Calculations on an ordered monolayer of the carboxylic acid C12H24O3 (R-COOH → RCOO* + H*, R = 11-hydroxyundecyl, H* on a surface anion) on clean monoclinic ZrO2(-111) (4.51 molecules per nm², 2 per cell) with rev-vdW-DF2 (remark: this kind of calculation missed its lab check; such changes were mostly too negative) yield a change in work function on coating (the step in the vacuum level, with no band bending) of -1.27 eV. Calculations on the transition state of the gas-phase ligand exchange PtH2(CH3)Cp + AlH3 → PtH3Cp + AlH2(CH3) (singlet path, step 1 of 2) with ωB97X-D3(BJ) yield a magnitude of the imaginary frequency of 405 cm-1, a Pt-Al distance (additional bond between the two reactants) of 2.70 Å, a Pt-Al Mayer bond order (additional bond between the two reactants) of 0.30 and a total Hirshfeld charge on the first reactant's atoms of 0.24 e. With HSE, we obtain for the complex formed by Bi on a lattice site and C on a lattice site in Ge (net spin 0 μB at charge +1 and 1 μB at charge 0) a mass-weighted displacement ΔQ between the charge states (+1/0) of 3.07 amu^½ Å and a largest displacement of an atom between the charge states (+1/0) of 0.30 Å. Calculations on the complex formed by a N-for-O substitution and a vacant Y site in cubic Y2O3 (charge +1, C1 symmetry, local vibrational mode: the 2nd highest of 3 found about its light atoms, an asymmetric O-N-O stretch) with r²SCAN (remark: its lab check passed, but had no case like this; the defect has a further local mode, which wasn't calculated) yield an isotope shift of the harmonic wavenumber (¹⁵N in place of ¹⁴N at the defect's N) of -16.6 cm-1.